crystal & symmetry & system & method & remark & result \\
\hline
non-crystalline In-Ga oxide of metal composition In:Ga = 1:1 & - & O atom (bonded to 2 In and 1 Ga; 3.12 Å from the defect) at interstitial H (charge -1; as H on metal; nearest metals Ga at 1.6 Å, Ga at 2.0 Å, Ga at 2.8 Å, In at 3.2 Å and In at 3.2 Å) & DFT (r2SCAN) & such values missed their lab check; a learned potential made the glass; usually not the lowest form at this charge & C_Q(¹⁷O) 6.02 MHz; asymmetry parameter η of the electric field gradient tensor 0.85 \\
splitting of adsorbed SiI3N(C(CH3)(NCH3))(CH3) into surface-bound SiI3 and N,N'-dimethylacetamidinate fragments on the CoSi2(111) face terminated by silicon & - & Me-amd: N,N'-dimethylacetamidinate & r2SCAN+rVV10//rev-vdW-DF2 & not checked against measurements; a lower, chelated state may have been missed & reaction energy with each species adsorbed separately -1.84 eV \\
gas-phase dissociation Si(OMe)3(OCH2CF3) → Si(OMe)2(OCH2CF3) + OCH3 & - & - & ωB97M-V//ωB97X-D3(BJ) & not checked against measurements & bond cleavage energy at 0 K 5.37 eV \\
amorphous TiO2 with 4.1 OH per nm² & - & MoO2Cl2 adsorbed on a full inhibitor layer of butylphosphonic acid (bound by BuPO3H2 + OH* → PC4H10O3* + H2O; 3.4 per nm²), less one molecule per cell,, 1.46 nm² cell & ωB97M-V//r2SCAN+rVV10 & not checked against measurements; one patch of a glass that a learned potential made; the reference layer relaxed to a lower form & non-dissociative adsorption energy (negative if bound) -0.82 eV \\
ZnTe (zinc telluride) & F-43m & tantalum on the zinc site & hybrid DFT (HSE06) & - & minimum stable charge state -1 e \\
amorphous In-Ga-Zn oxide (In:Ga:Zn = 1:2:1) & - & O atom (bonded to 2 In and 1 Ga; 3.50 Å from the defect) at interstitial H (charge +1; as a hydroxyl; nearest metals In at 2.7 Å, Ga at 2.9 Å, In at 2.9 Å, Ga at 3.2 Å and Ga at 3.3 Å) & DFT (r2SCAN) & not checked against measurements; a learned potential made the glass; includes a lasting rearrangement of the glass; without the cell's charged background, about 0.2 eV higher per unit of positive charge; with the core hole its sign may differ & O 1s binding energy shift without final-state effects, relative to the O average in the defect-free film -0.44 eV; initial-state contribution to the O 1s binding energy shift, referenced to the same atom with no defect present -0.42 eV \\
Si(100) 2×1 with both atoms of every dimer bearing one H & - & etch step (*Si)2(*SiH)SiH + CF2(g) → (*Si)2SiH-CF2-*SiH (CF2 inserting into the Si-Si dimer bond), 1.18 nm² cell & r2SCAN+rVV10 & - & ΔE_ZPE for the barrier measured from the adsorbed state 0.03 eV; change in zero-point energy from the separated reactants to the transition state 0.05 eV; zero-point energy change upon adsorption prior to reaction 0.03 eV; ZPE(product) − ZPE(separated reactants) 0.10 eV \\
HCOOH on clean α-Al2O3(0001) & - & coverage 0.73 per nm², intact & r2SCAN+rVV10 & at best metastable, as a reacted form is lower in r2SCAN+rVV10 & sum of the net atomic Bader charges over the adsorbate 0.00 e; adsorption-induced change in vacuum level, ΔE_vac -0.75 eV \\
gaseous IrMeCl⁺ & - & triplet, cation of: chloro(methyl)iridium & PBE0-D3(BJ)//ωB97X-D3(BJ) & the singlet is spin-contaminated, so the true gap is probably about twice this & electronic energy difference (singlet minus triplet) 0.25 eV \\
gaseous RhCp(NMe3)⁺ & - & cation of: (cyclopentadienyl)(trimethylamine)rhodium & ωB97M-V//ωB97X-D3(BJ) & - & ground state multiplicity M 2 \\
gaseous GeCl3(NH2) & - & name: aminotrichlorogermane & binary-encounter-Bethe (BEB) theory on Hartree-Fock orbitals with an ωB97M-V threshold & not checked against measurements & total cross section for ionization by electron impact at 100 eV 13.5 Å²; total cross section for ionization by electron impact at 200 eV 10.6 Å²; total cross section for ionization by electron impact at 500 eV 6.10 Å²; total cross section for ionization by electron impact at 1000 eV 3.67 Å² \\
Ir (iridium) & Fm-3m & under a constant hydrostatic pressure of 4 GPa, in tension along [100], other stresses relaxed, stress and strain counted from the hydrostatic state & DFT-PBEsol & past the first instability in r2SCAN & true tensile stress at 27.5% strain 56.0 GPa; true tensile stress at 30% strain 55.5 GPa; true tensile stress at 32.5% strain 54.4 GPa \\
reactant complex for the gas-phase reaction of HfCl4 with Si(O)(OSiH3)2 to form Hf(OSiCl(OSiH3)2)Cl3 & - & singlet; second reactant: a molecular model of a silanone, which is an Si=O; surface modeled: silica & r2SCAN-D4//ωB97X-D3(BJ) & not checked against measurements & enthalpy relative to the separated reactants at 298 K -89.6 kJ/mol \\
reaction Sc(CH3CH(CH2)CH3)Cp2* + H* → ScCp2* + CH3CH(CH3)CH3* on Al/Sc-terminated Al3Sc(111) & - & - & r2SCAN+rVV10//rev-vdW-DF2 & the same calculation in rev-vdW-DF2 missed its lab check; a pose with a barely broken bond is lower & energy barrier measured from the isolated adsorbed reactants 1.11 eV \\
bare Mo(110) & - & reaction [C5H4N]* + Mo(cht)(CO)3 → [C5H4N]Mo(cht)(CO)2* + CO (Mo(cht)(CO)3 = tricarbonyl(cycloheptatriene)molybdenum) at a full inhibitor layer of pyridine (bound by pyridine → C5H4N* + ½ H2; 4.6 per nm²), 1.54 nm² cell & rev-vdW-DF2//r2SCAN+rVV10 & not checked against measurements; a higher saddle may lie on the way; from a constrained structure, not a true saddle & TS energy relative to separated reactants 3.96 eV; reaction barrier from the adsorbed state 4.50 eV \\
amorphous HfO2 with 6.7 OH/nm² & - & HfCl4 adsorbed on a full inhibitor layer of HCOOH (bound by HCOOH + OH* → CHO2* + H2O; 6.7 per nm²), less one molecule per cell,, 1.19 nm² cell & r2SCAN+rVV10 & one patch of a glass that a learned potential made & shortest hafnium–oxygen distance, from the molecule to an inhibitor 2.17 Å; vertical position of the precursor's Hf atom relative to the topmost non-hydrogen atom of the unperturbed layer, positive above 2.1 Å; Q_Bader(adsorbate) -0.05 e \\
gas-phase reaction ZnH(hmds) → ZnH + hmds & - & hmds: bis(trimethylsilyl)amido & ωB97M-V//PBE0-D3(BJ) & not checked against measurements; unsure, as CCSD(T) disagrees & BDE at 298 K 394.4 kJ/mol; ΔG (298 K, 1 bar) 342 kJ/mol; ΔG (500 K, 1 bar) 305 kJ/mol; ΔG (700 K, 1 bar) 270 kJ/mol \\
interstitial H near the interface of Al2O3 on As-terminated In0.5Ga0.5As(001) & - & 0.3 Å into the amorphous Al2O3 from interface 2, the lower As-terminated (001) face of In0.5Ga0.5As against Al2O3, bonded to 1 O at charge +1, bonded to 2 Al at charge -1 & hybrid DFT (HSE06) & one site in one model; includes a wider rearrangement of the stack; the H stays a proton, with its electrons on the stack's own atoms; its depth differs with its charge; this method missed its lab check & Hubbard U of the defect level, U_eff, with q = 0 as the middle charge state -0.54 eV \\
amorphous SiO2 capped with amorphous HfO2 & - & O atom (bonded to 2 Si at 1.71 to 1.77 Å and 1 Hf at 2.13 Å; 1.5 Å from the defect's centre; 0.7 Å into the amorphous SiO2 from the interface) at an O vacancy (charge +2; 0.3 Å into the amorphous HfO2 from the interface) in a stack & PBEsol ΔSCF on HSE06 geometries & atoms' shifts narrowly missed their lab check; one small model of the interface; includes a wider rearrangement of the stack; atoms move off their sites & O 1s core-level shift relative to the same atom in the defect-free structure 3.27 eV; contribution of initial-state effects to the oxygen 1s XPS shift compared with the same atom without the defect 3.04 eV; final-state contribution to the O 1s core-level shift relative to the same atom without the defect 0.23 eV \\
titanium aluminum nitride TiAlN2 & I41/amd & V_N–O complex, O next to 3 Al and 3 Ti, including the vacancy's formation, O taken from H2O with release of H2, removed N referred to the pure element & PBEsol on rescaled r2SCAN geometries & not checked against measurements & E_sol (no ZPE) 0.95 eV; solution energy including r2SCAN zero-point energy 0.73 eV \\
a-InGaZnO4 (cooling rate 270 K/ps) & - & O atom (bonded to 1 In, 1 Ga and 1 Zn; 3.21 Å from the defect) at an O vacancy holding one H (charge -1; as H on metal; the missing O was bonded to 1 In, 1 Ga and 2 Zn; nearest metals Ga at 1.9 Å, In at 2.2 Å, Zn at 2.2 Å, Zn at 2.7 Å and Zn at 3.6 Å) & DFT (r2SCAN) & not checked against measurements; a learned potential made the glass; it may ionize in a larger cell; metals trap two of the electrons, and in HSE06 such forms are almost never as stable as charge +1; without the cell's charged background, about 0.2 eV higher per unit of positive charge; with the core hole its sign may differ & O 1s binding energy shift without final-state effects, relative to the O average in the defect-free film -0.46 eV; initial-state contribution to the O 1s binding energy shift, referenced to the same atom with no defect present -0.07 eV \\
amorphous-phase Ga2O3 & - & Ga atom (bonded to 4 O; 3.77 Å from the defect) at an O vacancy holding one H (charge +1; as H on metal; the missing O was bonded to 3 Ga; nearest metals Ga at 1.7 Å, Ga at 1.9 Å, Ga at 2.5 Å, Ga at 3.1 Å and Ga at 3.5 Å) & LAK on r2SCAN geometries & such values missed their lab check; a learned potential made the glass & quadrupole interaction constant C_Q of the ⁷¹Ga nucleus -5.3 MHz \\
intermetallic Y3Ru & Pnma & r2SCAN structure, axes c < a < b & r2SCAN + SOC & - & ballistic conductance per unit area across the (001) plane 0.216 ×10¹⁵ S/m²; ballistic conductance per unit area across the (100) plane 0.174 ×10¹⁵ S/m²; ballistic conductance per unit area across the (010) plane 0.216 ×10¹⁵ S/m²; ballistic conductance per unit area across the (110) plane 0.189 ×10¹⁵ S/m²; ballistic conductance per unit area across the (101) plane 0.200 ×10¹⁵ S/m²; ballistic conductance per unit area across the (011) plane 0.213 ×10¹⁵ S/m² \\
Cl on O's site in amorphous In-Ga-Zn oxide (In:Ga:Zn = 2:1:1) & - & at an O site originally bonded to Zn at 1.94 Å, In at 2.12 Å, In at 2.14 Å, In at 2.19 Å & DD-PBE0 & a learned potential made the glass; not checked against measurements; one site in one model; includes a lasting rearrangement of the glass & (+1/-1) thermodynamic transition level below the conduction band edge -0.16 eV \\